Mo2Mn5SiB2 (P4/mbm) by r2SCAN → number of 2p electrons per boron atom in filled states 2.7, E_F-referenced center of mass of the occupied B 2p partial DOS -4.17 eV
La3Ge2Si2 (C2/m) by r2SCAN (remark: metallic, and in good metals electrons carry most of the heat) → K/μ 1.61, P-wave velocity V_P 4.70 km s⁻¹, transverse speed of sound 2.74 km s⁻¹, average sound velocity 3.03 km s⁻¹, θ_D 309 K, glass limit of κ_lat 0.66 W/(m K)
Hf4AuC2Sb (P-6m2) by r2SCAN → electronic DOS at the Fermi energy 0.56 per eV per atom
V2O3F (Amm2) by r2SCAN+U → average Bader charge of V 2.12 e, average Bader charge of O -1.15 e, average Bader charge of F -0.78 e
RbK2Zn2F7 (I4/mmm) by r2SCAN → number of 2p electrons per fluorine atom in filled states 5.8, occupied F 2p band center relative to the valence band maximum -2.36 eV
Ba5Al3F19 (I4/m) by r2SCAN → energy spacing of the two uppermost valence bands 0.00 eV
Nb14WRh (Cmmm) by r2SCAN → resistivity × MFP, worst axis 10.4 ×10⁻¹⁶ Ω m²
WPd6Ag (P4/mmm) by r2SCAN → number of 5d electrons per tungsten atom in filled states 4.6, E_F-referenced center of mass of the occupied W 5d partial DOS -3.58 eV, number of 4d electrons per palladium atom in filled states 9.3, E_F-referenced center of mass of the occupied Pd 4d partial DOS -3.01 eV, number of 4d electrons per silver atom in filled states 9.8, E_F-referenced center of mass of the occupied Ag 4d partial DOS -4.22 eV
TlMnAsI6 (P312) by r2SCAN+U+rVV10 → formation energy relative to the convex hull 47 meV/atom, crystallographic density D_x 5.16 g/cm3, ΔH_f (incl. SOC) -0.460 eV/atom
MgZrZn2 (P4/mmm) by r2SCAN → number of 4d electrons per zirconium atom in filled states 3.9, E_F-referenced center of mass of the occupied Zr 4d partial DOS -1.67 eV, number of 3d electrons per zinc atom in filled states 9.9, E_F-referenced center of mass of the occupied Zn 3d partial DOS -7.28 eV
Sc2VO4(AsO4) (I-4m2) by r2SCAN → modulus of rigidity (G) 63.9 GPa, Young's modulus of elasticity 170 GPa, Poisson's ratio ν 0.33, crystallographic density D_x 4.09 g/cm3, modulus of hydrostatic compression 161 GPa, universal anisotropic index 0.85
CuPO3F (P-1) by r2SCAN → VB1–VB2 splitting in the spin channel of the VBM 0.00 eV
CaMg2PtAl3Ge2 (Amm2) by r2SCAN → bulk modulus B 84 GPa
Y5Pd4Si6 (Immm) by r2SCAN → absorptive part ε_2 of the interband dielectric function averaged from 800 to 2500 nm 23
Hf6BP2 (P-62m) by r2SCAN → E_f -0.9 eV/atom
LaAc2ThBi4 (P2/m) by r2SCAN+rVV10 → absolute value of eQV_zz/h at the thorium nucleus 143 MHz, highest-frequency Th NQR line 42.5 MHz
CaGa2Ge2 (P-3m1) by r2SCAN → ε_1 at 633 nm 18, imaginary dielectric function ε_2(633 nm) 21
AgGa4Al3 (C2/m) by r2SCAN → elastic stiffness C11 116 GPa, elastic stiffness C12 54.4 GPa, elastic stiffness C13 41.4 GPa, elastic stiffness C22 96.8 GPa, elastic stiffness C23 65.8 GPa, elastic stiffness C33 98.8 GPa
CrPuO6 (C2) by HSE06 → calculated minimum direct band gap 3.09 eV
Eu3Mn2AmO8 (Amm2) by r2SCAN+U (remark: One compound that might be among its lowest competing phases, EuMn4Am3O12 (structure by analogy, space group Pm, with 20 atoms in its primitive cell), went uncalculated, so the energy above the hull may be too low) → formation energy relative to the convex hull 30 meV/atom
Ba4AuBi2 (R-3m) by r2SCAN+rVV10 → electronic DOS at the Fermi energy 0.65 per eV per atom
N3H13S2O8 (C2/c) by r2SCAN+rVV10 → density of states effective mass for electrons 0.52 m0, conduction band effective density of states N_c at room temperature 9.3e+18 cm^-3, splitting between the lowest and second-lowest conduction bands 1.44 eV, valence-band hole effective mass 28 m0, hole density-of-states effective mass 20 m0, effective density of states in the valence band at room temperature 2.3e+21 cm^-3
Gd3CoAl3Si2 (P-62m) by r2SCAN → largest local spin moment inside an integration sphere 7.08 μ_B
Rb3HgF6 (P21/c) by HSE06 → calculated minimum direct band gap 1.56 eV, bandgap calculated with spin–orbit coupling (SOC) 1.58 eV
LaCoB3O7 (Cmme) by r2SCAN+U → number of 2p electrons per boron atom in filled states 1.0, occupied B 2p band center relative to the valence band maximum -6.61 eV, number of 2p electrons per oxygen atom in filled states 4.9, occupied O 2p band center relative to the valence band maximum -4.30 eV
Pd2RhSe2 (Ibam) by r2SCAN → reflectance at 450 nm 54 %, reflectance at 550 nm 57 %, reflectance at 633 nm 57 %, reflectance at 650 nm 57 %
ScTi2ZnN (P4/mmm) by r2SCAN → EFG V_zz (N) 0.58 ×10²¹ V/m², EFG asymmetry parameter η at the N site 0.00, absolute value of eQV_zz/h at the nitrogen nucleus 0.286 MHz, highest-frequency N NQR line 0.215 MHz
TlMo2O2Cl7 (P-1) by r2SCAN+U+rVV10 shifted to the HSE06 gap → n(589 nm) at 14° from the a axis 2.17, principal refractive index at 589 nm (18° from b) 2.20, principal index of refraction at λ = 589 nm with vibration direction 33° from c 2.21
Cs2MnSnS4 (Fddd), Mössbauer hyperfine parameters of 119Sn by r2SCAN+rVV10 → Sn Mössbauer isomer shift with respect to CaSnO3 or SnO2 1.25 mm/s, nuclear quadrupole splitting of Sn 0.24 mm/s, EFG V_zz (Sn) -2.72 ×10²¹ V/m², EFG asymmetry parameter η at the Sn site 0.59
PdAg2Al6 (Immm) by r2SCAN → resistivity × MFP, worst axis 10.2 ×10⁻¹⁶ Ω m²
YMn2Ga2C (P4/mmm) by r2SCAN → ω_p 3.05 eV, square root of the mean-square Fermi velocity 3.94 ×10⁵ m/s, ρ·λ 23.6 ×10⁻¹⁶ Ω m², ħω_p,min 2.98 eV, maximum Drude plasma frequency 3.19 eV, product of bulk resistivity and mean free path (ρ_0λ) along the optimal axis 20.0 ×10⁻¹⁶ Ω m²
Mg3Sb2 (R-3c) by r2SCAN+rVV10 shifted to the HSE06 gap → calculated absorption onset energy minus bandgap 1.60 eV, photon energy hν at the 10 per micron onset of direct absorption 2.35 eV, optical absorption coefficient for vertical transitions at a wavelength of 589 nm 3.0 per μm, η_max of an ideal 0.5 μm thick solar cell (direct transitions only) 2.7 %